DFT results

adatom-reconstructed clean Ge(111)-2×2, reaction GeH3C4H9(g) → GeH2C4H9* + H* (dissociative adsorption; GeH2C4H9 goes to the Ge adatom and H to the Ge rest atom) at an adatom and the nearest rest atom (bare Ge and bare Ge), 1.66 nm² surface cell
functional: RPBE//r2SCAN+rVV10
remark: r2SCAN+rVV10 missed its lab check on barriers
activation energy with respect to the adsorbed reactant: 1.15 eV
apparent barrier referenced to separated reactants: 1.48 eV
reverse activation energy: 1.80 eV
overall barrier height, largest energy difference between any state and a later, higher one: 1.48 eV